{"compound": "(110)-oriented SrTiO3/SrZrO3 perovskite superlattice", "system": "3 and 1 cation planes alternating, σ = 0, space group P21, pseudocubic a ≤ b, monodomain, T = 0 K, strain held fixed", "method": "DFT (PBEsol)", "remark": "the same calculation in r2SCAN+rVV10 missed its lab check; the cell is polar, so this may be a frozen ferroelectric's response; omits the quantum motion that keeps real SrTiO3 non-polar", "lowest principal static permittivity": 39.1, "middle principal static permittivity": 94.0, "highest principal static permittivity": 158}
{"compound": "reaction Ta(NH2)(Cp)* → TaCp(NH)* + H* on N-terminated ε-TaN(10-11)", "method": "harmonic transition-state theory on RPBE//rev-vdW-DF2", "remark": "the barrier may be too low, as DFT didn't follow the whole path", "log10 of the forward rate constant in s⁻¹ (200 °C)": 9.3, "log10 of the forward rate constant in s⁻¹ (300 °C)": 9.9, "log10 of the forward rate constant in s⁻¹ (400 °C)": 10.4, "log10 of the backward rate constant in s⁻¹ (300 °C, per site at unit coverages)": 0.0}
{"compound": "ordered In0.125Al0.875N", "space_group": "Cm", "system": "point defect Mn_{In}, ordered phase of the alloy", "method": "hybrid DFT (HSE06)", "distance from the Mn atom to its nearest neighbour, N (charge -1) [Å]": 2.04, "displacement of the Mn atom from the lattice site (charge -1) [Å]": 0.01}
{"compound": "β-Si3N4(0001) surface terminated with 6.0 NH2 and 6.0 NH per nm²", "system": "band of the N-H stretch of weakly hydrogen-bonded NH bonded to two Si (one mode per cell) at the reacting site after the step Ru(dmbd)(CO)3 → Ru(dmbd)(CO)2* + CO (dmbd = 2,3-dimethylbutadiene), slab model with a cell area of 1.5 nm²", "method": "rev-vdW-DF2", "remark": "not checked against measurements; the product may have lower forms", "infrared intensity (per cell, field normal to the surface) [km/mol]": 5.1}
{"compound": "C diffusion along the coincidence interface of W(001) with TiN(001)", "system": "near-coincidence 8:9 cell, rotated through 45°, TiN layer under -0.2% and -0.2% in-plane strain", "method": "DFT (r2SCAN)", "remark": "this method missed its lab check; an idealized interface", "energy of the substitutional C above the most stable state of C there [eV]": 0.26, "energy of the interstitial C above the most stable state of C there [eV]": 0.00}
{"compound": "ZnSe", "system": "point defect Bi_{Se}", "method": "r²SCAN with HSE06 band edges", "remark": "spin-orbit coupling matters here, and is left out; the host's gap may be too narrow; this method missed its lab check", "transition level above valence band (+1/0) [eV]": 0.74, "transition level below conduction band (+1/0) [eV]": 1.68, "transition level above valence band (0/-1) [eV]": 1.31, "transition level below conduction band (0/-1) [eV]": 1.11}
{"compound": "the reaction N(CH3)2* → CH3NCH2* + H* on Co/Si-terminated CoSi(100) precovered with 12.8 Si per nm²", "system": "1.17 nm² cell", "method": "rev-vdW-DF2", "remark": "the barrier may be too high, as the path starts above the reactants' lowest state; the surface itself rearranges", "C-H distance in the transition state (breaking bond) [Å]": 1.75, "magnitude of the transition state's imaginary frequency (rigid slab) [cm-1]": 639, "net Bader charge on the adsorbate in the transition state [e]": -0.82, "zero-point correction to the forward barrier [eV]": -0.18}
{"compound": "[Mn(C2H7NO)(OH)(H2O)3]+ (solvent: water)", "system": "octahedral, sextet, ligand bound by 1 alcohol OH and 1 amine N, protonated at coordinated alcohol O; ligand, in any protonation state: ethanolamine", "method": "ωB97M-V/SMD//B3LYP-D4 with no outer waters", "HOMO energy [eV]": -8.333, "LUMO energy (may be a diffuse state) [eV]": 0.538, "continuum solvation energy [kJ/mol]": -353.3, "dipole moment (about the center of mass) [D]": 11.75}
{"compound": "oxygen-assisted abstraction CH3CH2OH* + O* → CH3CH2O* + OH* on Ru(0001) precovered with 9.8 O per nm²", "system": "periodic surface cell of 1.02 square nanometres", "method": "optB88-vdW//rev-vdW-DF2", "remark": "the same calculation in rev-vdW-DF2 missed its lab check on clean surfaces' barriers", "reverse activation barrier from the separately adsorbed products [eV]": 0.12, "energy of the transition state less that on the clean surface, both relative to the gas [eV]": 0.47}
{"compound": "non-crystalline In–Ga–Zn oxide with [In]:[Ga]:[Zn] = 4:1:1", "system": "O atom (neighbours In at 2.17 Å (which has 6 O), In at 2.19 Å (6 O), In at 2.35 Å (6 O), In at 2.40 Å (5 O); 3.86 Å from the defect) at an O vacancy (charge 0; the missing O was bonded to 4 In; nearest metals In at 1.8 Å, In at 2.0 Å, In at 2.4 Å, In at 2.7 Å and In at 3.6 Å)", "method": "r²SCAN ΔSCF", "remark": "not checked against measurements; a learned potential made the glass; it may ionize in a larger cell", "core-level O 1s binding-energy shift (relative to its element's mean in the defect-free film) [eV]": -0.40}
{"compound": "polar orthorhombic (Pca21) ZrO2 with Sr on 6.25% of the cation sites and compensating vacancies on 3.12% of the O sites", "system": "coherent with the (001) plane of the polar phase at +2% biaxial strain, in its own most stable orientation, one SQS supercell (Zr30Sr2O62)", "method": "r²SCAN+rVV10", "remark": "not checked against measurements", "energy relative to the polar Pca21 film [meV per formula unit]": -17.8}
{"compound": "β-Ga2O3", "space_group": "C2/m", "system": "N_{O}–Sn_{Ga} complex, charge +1, spin 1/2, on the Ga site with 6 O at a mean 2.00 Å and the O site with 3 Ga at a mean 1.87 Å, about Cs symmetry, nucleus: N with 2 Ga at 1.89 Å and 1 Sn at 2.05 Å, part of the defect and with the most spin", "method": "DD-PBE0 on HSE06 geometries", "isotropic ¹⁴N hyperfine coupling a [MHz]": 34.6, "axial ¹⁴N hyperfine coupling b (A∥ = a + 2b) [MHz]": 41.4, "quadrupole coupling eQVzz/h of ¹⁴N [MHz]": 4.16, "net spin on the atom (in its Voronoi cell) [electrons]": 0.882}